{"compound": "O2 adsorbate on the Ni/Si-terminated NiSi(111) facet", "method": "optB88-vdW//rev-vdW-DF2", "remark": "the same calculation in rev-vdW-DF2 missed its lab check", "adsorption energy, with more negative values meaning stronger binding [eV]": -3.25, "formation energy relative to H2O(g) and H2(g) [eV]": 1.52}
{"compound": "a-InGaZnO4 model prepared by cooling at 270 K/ps", "system": "O atom (bonded to 2 In, 1 Ga and 1 Zn at 1.84 to 2.32 Å), non-defective cell, melt-quench realization 2", "method": "HSE06 on r2SCAN geometries", "remark": "such values missed their lab check; a learned potential made the glass; the sign means little, as η is near 1", "C_Q(¹⁷O) [MHz]": 3.65}
{"compound": "reaction Si(CH3)(OC(CF3)(CHC(CF3)(O)))* → hfac* + SiCH3* on Ru(0001)", "system": "hfac: hexafluoroacetylacetonate", "method": "harmonic transition-state theory on rev-vdW-DF2", "remark": "this method missed its lab check on barriers", "log10(k1/s⁻¹), forward step, T = 200 °C": 9.8, "log10(k1/s⁻¹), forward step, T = 300 °C": 10.3, "log10(k1/s⁻¹), forward step, T = 400 °C": 10.7, "log10 of the reverse rate constant in s⁻¹ at 300 °C, per site at unit coverages": 9.5}
{"compound": "α-cristobalite SiO2(101) with 4.9 single Si-OH groups per nm²", "system": "reaction O-HfCl3* + H2O2 → O-HfCl2(OOH)* + HCl (co-reactant's ligand exchange; following O-H* + HfCl4 → O-HfCl3* + HCl; the grafted Hf is bonded to one O and one OH of the surface), 1.63 nm² slab cell", "method": "transition-state theory on r2SCAN+rVV10", "remark": "this method missed its lab check on barriers; the products lie above the transition state", "log10 of the rate constant in s⁻¹ from the adsorbed state at 400 °C": 5.8}
{"compound": "Al2O3-covered, gallium-terminated GaSb(001)", "system": "Al atom (bonded to 6 O at 1.74 to 2.10 Å; 5.6 Å into the amorphous Al2O3 from the interface) in a stack", "method": "r2SCAN ΔSCF on HSE06 geometries", "remark": "atoms' shifts narrowly missed their lab check; one small model of the interface; the frozen core made Al's shifts 12% off in test molecules", "Al 2p CLS vs. mean BE inside a-Al2O3 [eV]": 0.32}
{"compound": "loss of NH3 from BF3(NH3) to give BF3 in the gas phase", "method": "PBE0-D3(BJ)//ωB97X-D3(BJ)", "remark": "not checked against measurements", "BDE at 0 K [eV]": 0.87}
{"compound": "MoH(NH3)Cp2 adsorbed on Mo/N-terminated β-Mo2N(001)", "method": "rev-vdW-DF2", "nearest surface N distance from adsorbate Mo [Å]": 2.03, "nearest-neighbour distance from adsorbate Mo to surface Mo [Å]": 2.59, "nearest surface Mo distance from adsorbate C [Å]": 2.18, "nearest surface Mo distance from adsorbate H [Å]": 1.87, "C–H bond length in the adsorbate [Å]": 1.16, "largest C-C bond length inside the adsorbate [Å]": 1.52}
{"compound": "beta-Si3N4", "space_group": "P63/m", "system": "Fe on Si's site, charge +1, spin 5/2, about Cs symmetry, nucleus: Fe with 4 N at 1.84 to 2.00 Å, part of the defect and with the most spin", "method": "PBEsol on HSE06 geometries", "remark": "a state with opposed spins is lower; not HSE06's ground state; not a gapped ground state in this method", "site spin magnetisation (Voronoi-cell integration) [electrons]": 3.084}
{"compound": "beta-LiPb", "space_group": "Pm-3m", "method": "LAK", "remark": "not checked against measurements; the lattice has imaginary phonons at 295 K in one or more functionals", "resistivity–mean free path product, constant-λ approximation [×10⁻¹⁶ Ω m²]": 8.37}
{"compound": "CH2NH2(a) → CH2NH(a) + H(a) on the Mo(111) facet", "method": "RPBE//rev-vdW-DF2", "activation energy (Ea) relative to the adsorbed reactant state [eV]": 0.95}
{"compound": "clean Co(0001)", "system": "surface Co atom (bonded to 9 Co, and to W of the adsorbate; 0.1 Å above the adsorbate-free surface's top heavy atom) beside reacted W(CO)6 (split into C5O5W (on Co) and CO (on Co)), 1.19 nm⁻² coverage", "method": "r2SCAN+rVV10", "remark": "other products may be lower", "minimum bond distance r_min(Co–Co) [Å]": 2.43, "maximum bond distance r_max(Co–Co) [Å]": 2.50, "interatomic distance of the Co-W bond (substrate to adsorbate) [Å]": 2.90}
{"compound": "zinc-blende GaP", "space_group": "F-43m", "system": "interstitial Ga, charge 0, spin 1/2, about Cs symmetry, nucleus: Ga with 4 P at 2.33 to 2.38 Å, 2.93 Å from the atom with the most spin", "method": "r2SCAN on HSE06 geometries", "remark": "this charge is never the stable one; the state is in doubt", "site spin magnetisation (Voronoi-cell integration) [electrons]": 0.019}
{"compound": "SiO2 on strained Si0.75Ge0.25(001), lattice-matched in-plane to Si", "system": "Si dangling bond (backed by two Si and one Ge, a centre of the Pb family) near the interface, 0.9 Å into the Si0.75Ge0.25 from interface 1, total charge 0, reaction: Si-H + HF → Si-F + H2", "method": "r2SCAN+rVV10 + transition-state theory with a kT/h prefactor", "remark": "one path at one site in one model; the products have a lower arrangement; not checked against measurements", "log10 of the ZPE-corrected reverse rate constant in s⁻¹ at 125 °C": -12.0, "log10 of the ZPE-corrected reverse rate constant in s⁻¹ at 400 °C": -1.6}
{"compound": "O vacancy in amorphous In–Ga–Zn–O with a cation ratio In:Ga:Zn of 2:3:1", "system": "O-In1Ga3 sites, averaged", "method": "r²SCAN", "remark": "a learned potential made the glass; not checked against measurements", "energy relative to the mean O site, charge state +2 [eV]": 0.08}
{"compound": "bare CoSi2(111), ending in a Si-Co-Si trilayer", "system": "C atom (bonded to 3 H and N; C-N 1.45 Å; one of 2 alike) of intact adsorbed Ta(NMe2)5, coverage 0.91 per nm²", "method": "r2SCAN ΔSCF on r2SCAN+rVV10 geometries", "remark": "not checked against measurements; at best metastable, as a reacted form is lower; the hole is probably overscreened in this small cell; a charge-transfer final state, so the main line may lie higher", "C 1s XPS chemical shift vs. C bonded to 3 H and N in gas-phase Ta[N(CH3)2]5 (adsorbate-free surface work function added) [eV]": 1.27, "final-state (screening) part of the C 1s shift (relative to C bonded to 3 H and N in gaseous Ta(NMe2)5, after adding the adsorbate-free surface's work function) [eV]": -0.80}
{"compound": "orthorhombic titanium disilicide", "space_group": "#70", "system": "random substitution of silicon by germanium, 18% of Si sites, equivalent to 11.9 per 100 total lattice sites", "method": "r2SCAN on PBEsol geometries", "approximate Ti share of the projected DOS at the Fermi level [%]": 81, "approximate Si share of the projected DOS at the Fermi level [%]": 14, "approximate Ge share of the projected DOS at the Fermi level [%]": 5}
{"compound": "3-layer stack of WSi2N4 in AbBcBbA CaAbAaC AcCbCcA stacking", "system": "anion positions in capital letters, lowest atomic plane first", "method": "rev-vdW-DF2", "remark": "not checked against measurements", "separation of the closest atomic planes of layers 1 and 2 (numbered bottom to top) [Å]": 2.997, "separation of the closest atomic planes of layers 2 and 3 (numbered bottom to top) [Å]": 2.892}
{"compound": "SiGe (F-43m) with P on 3.12% of the Si sites (7.3×10²⁰ cm⁻³)", "system": "ordered alloy, periodic array of neutral dopants, at the undoped r2SCAN lattice, no spin-orbit coupling", "method": "LAK on r2SCAN geometries", "remark": "not checked against measurements", "valence-band shift ΔEv relative to the undoped crystal, aligned at the host cores [eV]": -0.057, "valence-band-edge spectral weight after doping [%]": 99, "P contribution to the valence band maximum [%]": 1.4, "shift of the conduction band minimum on doping, referenced to the host atomic cores [eV]": -0.065, "Bloch spectral weight of the CB edge [%]": 95, "CBM weight on P [%]": 5.3}
{"compound": "cubic elemental silicon", "space_group": "#227", "system": "stretched along [111] with all other stress components relaxed to a constant 4 GPa hydrostatic pressure, stress and strain in excess of their hydrostatic values", "method": "r²SCAN", "transverse strain perpendicular to the loading direction and to [1-10] at 15% tensile strain [%]": -2.1, "transverse strain perpendicular to the loading direction and to [1-10] at 17.5% tensile strain [%]": -2.2, "transverse strain perpendicular to the loading direction and to [1-10] at 20% tensile strain [%]": -2.5, "transverse strain perpendicular to the loading direction and to [1-10] at 22.5% tensile strain [%]": -2.6, "transverse strain perpendicular to the loading direction and to [1-10] at 25% tensile strain [%]": -2.9}
{"compound": "c-indium sesquioxide", "system": "Au_In defect, charge 0, on the In site with 6 O at 2.13 to 2.23 Å, atom: In with 6 O at 2.05 to 2.25 Å, 3.9 Å from the defect", "method": "r2SCAN ΔSCF", "remark": "such values missed their lab check, which had only other elements", "In 3d binding energy shift with respect to the corresponding site in the pristine bulk [eV]": -0.21, "In 3d XPS chemical shift vs. the mean of all indium sites in the defect-free crystal [eV]": -0.19, "initial-state In 3d binding-energy shift with respect to the corresponding site in the pristine crystal [eV]": -0.20, "ΔEB(In 3d) due to final-state effects (vs. the same site in the pristine host) [eV]": -0.01}
{"compound": "the gas-phase protolysis ZrF4 + HI → ZrF3I + HF", "method": "transition-state theory with Eckart tunneling on r2SCAN-D4//ωB97X-D3(BJ)", "remark": "the same calculation in ωB97M-V missed its lab check on rates", "common logarithm of the high-pressure limiting rate coefficient in cm³ molecule⁻¹ s⁻¹ at 100 °C": -15.7, "common logarithm of the high-pressure limiting rate coefficient in cm³ molecule⁻¹ s⁻¹ at 200 °C": -15.0, "common logarithm of the high-pressure limiting rate coefficient in cm³ molecule⁻¹ s⁻¹ at 300 °C": -14.5, "common logarithm of the high-pressure limiting rate coefficient in cm³ molecule⁻¹ s⁻¹ at 400 °C": -14.2}
{"compound": "monoclinic HfO2", "space_group": "P21/c", "system": "interstitial Fe, charge 0, spin 1, about C1 symmetry, nucleus: Hf with 7 O at 2.09 to 2.25 Å and 1 Fe at 2.62 Å, 2.62 Å from the atom with the most spin", "method": "DD-PBE0 on HSE06 geometries", "site spin magnetisation (Voronoi-cell integration) [electrons]": -0.077}
{"compound": "gaseous Ni(C2H4)(CO)", "system": "name: carbonyl(ethylene)nickel", "method": "B2GP-PLYP-D3(BJ)//ωB97X-D3(BJ)", "remark": "not checked against measurements; the double hybrid and the other functionals disagree", "vertical ionisation energy (VIE) [eV]": 8.72, "adiabatic ionization energy [eV]": 8.41}
{"compound": "the gas-phase reaction Mg(CF3)2 → Mg(CF3) + CF3", "method": "ωB97M-V//PBE0-D3(BJ)", "remark": "not checked against measurements", "bond dissociation enthalpy at 298 K [kJ mol⁻¹]": 276.8, "free energy change ΔG for the reaction at 298 K, 1 bar [kJ mol⁻¹]": 229, "free energy change ΔG for the reaction at 500 K, 1 bar [kJ mol⁻¹]": 194, "free energy change ΔG for the reaction at 700 K, 1 bar [kJ mol⁻¹]": 159}
{"compound": "clean W(110)", "system": "MoOF4 adsorbed on a full inhibitor layer of acetic acid (bound by AcOH → C2H3O2* + ½ H2; 7.4 per nm²), less one molecule per cell,, lateral cell area: 1.48 nm²", "method": "r2SCAN+rVV10", "remark": "the inhibitors move aside, over an unknown barrier", "shortest molybdenum–oxygen distance, from the molecule to an inhibitor [Å]": 2.12, "shortest distance from the molecule's O to the surface's W [Å]": 2.02, "precursor Mo height relative to the top of the undisturbed layer (highest heavy atom) [Å]": -1.2, "total Bader charge of the adsorbed molecule [e]": -1.47}
{"compound": "amorphous In-Zn oxide (In:Zn = 2:1)", "system": "Zn atom (bonded to 4 O; 3.39 Å from the defect) at an O vacancy holding two H (charge +2; as one H on metal and a hydroxyl; the missing O was bonded to 2 In and 2 Zn; nearest metals In at 2.0 Å, Zn at 2.1 Å, In at 2.7 Å, Zn at 3.3 Å and Zn at 3.4 Å)", "method": "r²SCAN", "remark": "such values missed their lab check; a learned potential made the glass", "⁶⁷Zn NMR quadrupolar coupling parameter C_Q [MHz]": 31.6, "EFG asymmetry parameter η": 0.62}
{"compound": "tetragonal hafnium(IV) silicate", "space_group": "#141", "system": "V_Hf defect, charge +1, spin 1/2, about C1 symmetry, nucleus: Si with 4 O at 1.60 to 1.70 Å, 1.7 Å from the atom with the most spin", "method": "PBEsol on HSE06 geometries", "remark": "the state is in doubt; the isotropic part lacks core polarization", "Fermi-contact hyperfine coupling a for silicon-29 [MHz]": 27.1, "A_dip(²⁹Si) (A∥ = A_iso + 2A_dip) [MHz]": -0.64}
{"compound": "2×1-reconstructed Si(001), otherwise H-terminated", "system": "reaction H2O(g) → OH* + H* (dissociative adsorption; OH goes to the Si atom and H to the Ge atom) at the two atoms of one dimer (bare Si and bare Ge), 2.36 nm² slab cell", "method": "transition-state theory on HSE06-D3(BJ)//r2SCAN+rVV10", "remark": "r2SCAN+rVV10 missed its lab check on barriers", "log₁₀ of the rate of crossing the barrier from the gas, per free site, in s⁻¹, at p = 1 Torr and T = 400 °C": 4.8, "log₁₀ of the rate of crossing the barrier from the gas, per free site, in s⁻¹, at p = 1 Torr and T = 600 °C": 4.2, "log₁₀ of the rate of crossing the barrier from the gas, per free site, in s⁻¹, at p = 1 Torr and T = 800 °C": 3.9, "log₁₀ of the rate of crossing the barrier from the gas, per free site, in s⁻¹, at p = 1 Torr and T = 1000 °C": 3.8, "log10 of the rate constant in s⁻¹ from the adsorbed state at 400 °C": 10.1, "log10 of the rate constant in s⁻¹ from the adsorbed state at 600 °C": 10.6}
{"compound": "GaN(10-10) with each topmost Ga capped by one OH and each topmost N by one H", "system": "etch step *Ga + *OH + HBr(g) → *Ga-Br + H2O(g) (HBr turning OH into H2O), periodic slab with a lateral area of 0.99 nm²", "method": "r2SCAN+rVV10", "remark": "the saddle covers only a later part of the step", "change in surface-normal dipole per cell at the TS vs. the pre-reaction surface (outward positive) [e Å]": -0.03}
{"compound": "amorphous HfO2 between TiN(001) electrodes", "system": "Ti atom (bonded to 1 O at 1.89 Å and 5 N at 2.05 to 2.16 Å; bonded to the added O; in the electrode's outer plane) at interstitial O (1.7 Å into the amorphous HfO2 from the electrode's outer plane) in a stack", "method": "r2SCAN ΔSCF", "remark": "atoms' shifts narrowly missed their lab check; one small model of the interface; the stack has a lower, rebuilt form; includes a wider rearrangement of the stack; atoms move off their sites", "Ti 2p CLS vs. the same atom with the defect absent [eV]": 0.17}
{"compound": "V_O near the a-Al2O3/a-InGaZn4O7 interface", "system": "at a depth of 3.0 Å in amorphous Al2O3 from interface 2, 3-fold coordinated by Al", "method": "HISS", "remark": "one site in one model; includes a wider rearrangement of the stack; not converged with the cell's size; a lower structure may be missing; the same calculation in HSE06 missed its lab check", "U_eff (q = +1) [eV]": -1.19}
{"compound": "clean W(110) vs. amorphous HfO2 with 6.7 OH/nm²", "system": "initial uptake of MoO2Cl2 after the inhibitor 3-hexyne (100 Pa; a full layer wherever it stays), precursor gas at 10 Pa", "method": "transition-state theory on rev-vdW-DF2//r2SCAN+rVV10 (no better than guessing on published processes)", "remark": "this method missed its lab check on sticking probabilities; first steps on ideal surfaces, not a film's selectivity; one patch of a glass that a learned potential made; this approach missed its lab check on selectivity; uptake on W(110) is rough", "log10 of the uptake rate ratio of W(110) to HfO2 at 250 °C": -6.7, "log10 of the uptake rate ratio of W(110) to HfO2 at 400 °C": -6.1, "log10 of the uptake rate ratio of W(110) to HfO2 at 550 °C": -5.5}